First-principles data

gas-phase dissociation EtOH⁺ → OEt⁺ (rearranged) + H, parent molecule: ethanol
functional: ωB97M-V//ωB97X-D3(BJ)
remark: not checked against measurements
energy of dissociation at 0 K: 0.42 eV

the gas-phase dissociation GaBr⁺ → Ga + Br⁺
functional: ωB97M-V//ωB97X-D3(BJ)
remark: not checked against measurements
energy of dissociation at 0 K: 6.19 eV

gas-phase dissociation AsH2(NMe2)⁻ → AsH(NMe2)⁻ + H
functional: ωB97M-V//ωB97X-D3(BJ)
remark: not checked against measurements; the ion is at best metastable
energy of dissociation at 0 K: 1.16 eV

reaction Ru(CO)₂(N₂)⁺(g) → Ru(CO)(N₂)⁺(g) + CO(g)
functional: ωB97M-V//ωB97X-D3(BJ)
remark: not checked against measurements; unsure, as CCSD(T) disagrees
energy of dissociation at 0 K: 1.78 eV

gas-phase dissociation SiMe2(SMe)⁺ → SiMe2 + SMe⁺
functional: ωB97M-V//ωB97X-D3(BJ)
remark: not checked against measurements
energy of dissociation at 0 K: 5.85 eV

the gas-phase dissociation CF3CF2CH3⁻ (much stretched) → CH3CF2CF2 + F⁻, parent molecule: 1,1,1,2,2-pentafluoropropane
functional: ωB97M-V//ωB97X-D3(BJ)
remark: not checked against measurements; the ion is at best metastable
energy of dissociation at 0 K: 1.17 eV

the gas-phase dissociation BH2(OSiMe3)⁺ → BH(OSiMe3)⁺ + H
functional: ωB97M-V//ωB97X-D3(BJ)
remark: not checked against measurements
energy of dissociation at 0 K: 0.33 eV

gas-phase reaction SiF₂BrI⁻ → SiF₂Br + I⁻
functional: ωB97M-V//ωB97X-D3(BJ)
remark: not checked against measurements
energy of dissociation at 0 K: 1.45 eV